When monoclinic HfH₂SeS (C2/m) is calculated with r2SCAN+D3(BJ), the CBM effective mass is 0.54 m0. When rhombohedral Al₂B₂P₃Sb (R3m) is calculated with DFT (PBEsol), the CBM effective mass is 0.36 m0. We ran r2SCAN+D4 on rhombohedral K₂TlAsI₆ (R3) and found that its CBM effective mass is 0.34 m0. When InGaAlAs3 (P3m1) is calculated with DFT (r2SCAN), the CBM effective mass is 0.06 m0. We ran DFT (r2SCAN) on rhombohedral CsYSTe (R3m) and found that its CBM effective mass is 0.49 m0. We ran DFT (LDA) on monoclinic potassium silyl (KSiH₃) (P2₁/m) (remark: doubtful) and found that its CBM effective mass is 0.62 m0. We ran DFT (PBEsol) on tetragonal In₂GaAl₂As₅ (I4̄m2) and found that its CBM effective mass is 0.04 m0. We ran mBEEF on orthorhombic BaCaPd₂O₆ (Amm2) (remark: doubtful) and found that its CBM effective mass is 1.25 m0. When cubic Be₄SO₇ (F4̄3m) is calculated with DFT (LDA), the CBM effective mass is 0.36 m0. When BaHfAs2O8 (C2/m) is calculated with TASK (remark: doubtful), the CBM effective mass is 0.94 m0. We ran mTASK on rhombohedral SrHfF₆ (R3̄m) and found that its CBM effective mass is 4.19 m0. When hexagonal LiTaTe₂ (P6₃/mmc) is calculated with DFT (LDA), the CBM effective mass is 0.40 m0. When rhombohedral Cd₃Mg₂Se₂Te₃ (R3m) is calculated with r2SCAN+D3(BJ), the CBM effective mass is 0.15 m0. When monoclinic Li₂BiAsO₆ (C2) is calculated with DFT (PBEsol), the CBM effective mass is 0.48 m0. We ran DFT (r2SCAN) on Ba4MgS5 (R-3m) and found that its CBM effective mass is 0.48 m0. When rhombohedral Li₄ZnN₂ (R3̄m) is calculated with mBJ, the CBM effective mass is 0.72 m0. We ran TASK on rhombohedral BaSrBiAsO₆ (R3) and found that its CBM effective mass is 0.35 m0. When orthorhombic SrCa₂O₃ (Immm) is calculated with AK13, the CBM effective mass is 0.82 m0. When Mg3ZnGe4O12 (C2) is calculated with DFT (PBEsol), the CBM effective mass is 0.32 m0. We ran TASK on CsRbKSb (F-43m) and found that its CBM effective mass is 0.42 m0. We ran DFT (PBEsol) on tetragonal Ba₂GaO₃Br (P4/nmm) and found that its CBM effective mass is 0.35 m0. When triclinic Pd₂SiGeS₈ (P1̄) is calculated with DFT (LDA) (remark: doubtful: the gap is so narrow that the bands may be inverted), the CBM effective mass is 0.45 m0. When rhombohedral CdZn₄SSe₄ (R3m) is calculated with HSE12s, the CBM effective mass is 0.15 m0. We ran r2SCAN+D3(BJ)-ATM on cubic CsRbMg₂Cl₆ (Fm3̄m) and found that its CBM effective mass is 0.38 m0. We ran DFT (r2SCAN) on rhombohedral Ga₂Al₂BP₅ (R3m) and found that its CBM effective mass is 0.22 m0. When trigonal BaSn₂S₃ (P3̄m1) is calculated with TM, the CBM effective mass is 0.24 m0. We ran r2SCAN-L on orthorhombic BeZnS₂ (Pmn2₁) and found that its CBM effective mass is 0.41 m0. We ran mBEEF on monoclinic MgBe₂ZnSe₃S (Cm) and found that its CBM effective mass is 0.29 m0. When monoclinic Na₂In₃Br₅ (C2/m) is calculated with DFT (r2SCAN) (remark: doubtful), the CBM effective mass is 0.41 m0. When AgSnCl3 (P1) is calculated with DFT (PBEsol), the CBM effective mass is 0.98 m0. We ran DFT (LDA) on monoclinic K₄SnGeSe₂Te₂ (Pm) and found that its CBM effective mass is 0.31 m0. When rhombohedral CaB₂ZrO₆ (R3̄c) is calculated with SCAN+rVV10, the CBM effective mass is 1.99 m0.